Calculated properties

Q: What does r²SCAN+rVV10 give for AlCl₆LiRb₂ (Fm3̄m, no. 225)?
A: The mean Bader atomic volume of rubidium is 25.8 Å3, the mean Bader atomic volume of lithium is 3.7 Å3, the mean Bader atomic volume of aluminum is 4.2 Å3 and the mean Bader atomic volume of chlorine is 29.1 Å3.

Task: estimate the r²SCAN+U result for MnO₆Pb₂Te (Fm3̄m, no. 225).
Answer: mean Bader atomic volume of lead 20.0 Å3, mean Bader atomic volume of manganese 8.9 Å3, mean Bader atomic volume of tellurium 8.2 Å3 and mean Bader atomic volume of oxygen 12.6 Å3

Q: What does DFT-r2SCAN give for BeF₆GdK (P2₁/m, no. 11)?
A: The mean Bader atomic volume of potassium is 19.3 Å3, the mean Bader atomic volume of gadolinium is 13.5 Å3, the mean Bader atomic volume of beryllium is 1.3 Å3 and the mean Bader atomic volume of fluorine is 14.5 Å3.

Task: estimate the DFT-r2SCAN result for strontium gallate (SrGa₂O₄) (P2₁/c, no. 14).
Answer: mean Bader atomic volume of strontium 17.5 Å3, mean Bader atomic volume of gallium 8.9 Å3 and mean Bader atomic volume of oxygen 16.3 Å3

Task: estimate the r²SCAN+rVV10 result for C₅H₈N₄O₃ (P2₁, no. 4).
Answer: mean Bader atomic volume of carbon 9.0 Å3, mean Bader atomic volume of hydrogen 4.0 Å3, mean Bader atomic volume of oxygen 16.0 Å3 and mean Bader atomic volume of nitrogen 13.2 Å3

Q: What does r²SCAN+rVV10 give for LiTl₂CmCl₆ (P1̄, no. 2)?
A: The mean Bader atomic volume of lithium is 3.6 Å3, the mean Bader atomic volume of thallium is 31.9 Å3, the average QTAIM atomic volume of Cm is 18.6 Å3 and the mean Bader atomic volume of chlorine is 30.4 Å3.

Q: What does r²SCAN+rVV10 give for CsTlPdBr4 (Pmmm)?
A: The mean Bader atomic volume of cesium is 37.0 Å3, the mean Bader atomic volume of thallium is 31.7 Å3, the mean Bader atomic volume of palladium is 23.9 Å3 and the mean Bader atomic volume of bromine is 36.4 Å3.

Task: estimate the DFT-r2SCAN result for ScTaN2 (P63/mmc).
Answer: mean Bader atomic volume of scandium 8.3 Å3, mean Bader atomic volume of tantalum 11.8 Å3 and mean Bader atomic volume of nitrogen 11.4 Å3

Task: estimate the r²SCAN+rVV10 result for TlCuZrTe2S (Cmcm).
Answer: mean Bader atomic volume of thallium 28.0 Å3, mean Bader atomic volume of copper 13.7 Å3, mean Bader atomic volume of zirconium 14.2 Å3, mean Bader atomic volume of tellurium 35.5 Å3 and mean Bader atomic volume of sulfur 23.9 Å3

Q: What does DFT-r2SCAN give for HfOScZr₂ (P4/mmm, no. 123)?
A: The mean Bader atomic volume of scandium is 12.2 Å3, the mean Bader atomic volume of hafnium is 28.5 Å3, the mean Bader atomic volume of zirconium is 20.2 Å3 and the mean Bader atomic volume of oxygen is 10.9 Å3.

Task: estimate the DFT-r2SCAN result for K4ReO4 (C2/m).
Answer: mean Bader atomic volume of potassium 20.5 Å3, mean Bader atomic volume of rhenium 20.4 Å3 and mean Bader atomic volume of oxygen 17.5 Å3

Task: estimate the DFT-r2SCAN result for YSc3Se6 (P21/m).
Answer: mean Bader atomic volume of yttrium 15.1 Å3, mean Bader atomic volume of scandium 10.9 Å3 and mean Bader atomic volume of selenium 31.7 Å3

Q: What does DFT-r2SCAN give for InZn₁₂ (I4/mmm, no. 139)?
A: The mean Bader atomic volume of zinc is 15.1 Å3 and the mean Bader atomic volume of indium is 22.5 Å3.

Q: What does r²SCAN+rVV10 give for SnBiAs (C2/m)?
A: The mean Bader atomic volume of tin is 25.1 Å3, the mean Bader atomic volume of bismuth is 32.3 Å3 and the mean Bader atomic volume of arsenic is 28.8 Å3.

Task: estimate the r²SCAN+rVV10 result for Ca2RhSb2 (C2/m).
Answer: mean Bader atomic volume of calcium 14.7 Å3, mean Bader atomic volume of rhodium 25.6 Å3 and mean Bader atomic volume of antimony 34.3 Å3

Task: estimate the r²SCAN+U result for AcFeO₆Pu (P312, no. 149).
Answer: mean Bader atomic volume of iron 7.7 Å3, mean Bader atomic volume of actinium 22.9 Å3, mean Bader atomic volume of plutonium 13.8 Å3 and mean Bader atomic volume of oxygen 15.3 Å3

Task: estimate the r²SCAN+U+rVV10 result for Br₈Co₂CsY (C2/m, no. 12).
Answer: mean Bader atomic volume of cesium 40.4 Å3, mean Bader atomic volume of yttrium 14.8 Å3, mean Bader atomic volume of cobalt 14.1 Å3 and mean Bader atomic volume of bromine 38.9 Å3

Q: What does r²SCAN+rVV10 give for C₁₀H₁₉N₂O₅P (P1̄, no. 2)?
A: The mean Bader atomic volume of carbon is 8.6 Å3, the mean Bader atomic volume of hydrogen is 5.3 Å3, the mean Bader atomic volume of phosphorus is 2.9 Å3, the mean Bader atomic volume of oxygen is 16.7 Å3 and the mean Bader atomic volume of nitrogen is 14.5 Å3.

Q: What does DFT-r2SCAN give for PRh₆Y₂ (Fm3̄m, no. 225)?
A: The mean Bader atomic volume of yttrium is 13.4 Å3, the mean Bader atomic volume of rhodium is 18.0 Å3 and the mean Bader atomic volume of phosphorus is 11.0 Å3.

Task: estimate the DFT-r2SCAN result for BaNi2Bi2 (C2/m).
Answer: mean Bader atomic volume of barium 27.7 Å3, mean Bader atomic volume of nickel 16.6 Å3 and mean Bader atomic volume of bismuth 31.3 Å3

Q: What does r²SCAN+U give for Ca₈Mn₆O₂₃Ti₂ (Pmm2, no. 25)?
A: The mean Bader atomic volume of calcium is 11.8 Å3, the mean Bader atomic volume of manganese is 6.9 Å3, the mean Bader atomic volume of titanium is 7.0 Å3 and the mean Bader atomic volume of oxygen is 12.3 Å3.

Q: What does r²SCAN+U+rVV10 give for Tl2CoCl4 (P21/m)?
A: The mean Bader atomic volume of thallium is 30.6 Å3, the mean Bader atomic volume of cobalt is 12.2 Å3 and the mean Bader atomic volume of chlorine is 30.3 Å3.

Task: estimate the r²SCAN+U result for Cs₃MnO₃ (P1̄, no. 2).
Answer: mean Bader atomic volume of cesium 33.8 Å3, mean Bader atomic volume of manganese 12.3 Å3 and mean Bader atomic volume of oxygen 17.4 Å3

Q: What does DFT-r2SCAN give for Co₂MgNb (P4/mmm, no. 123)?
A: The mean Bader atomic volume of magnesium is 5.8 Å3, the mean Bader atomic volume of niobium is 14.2 Å3 and the mean Bader atomic volume of cobalt is 19.4 Å3.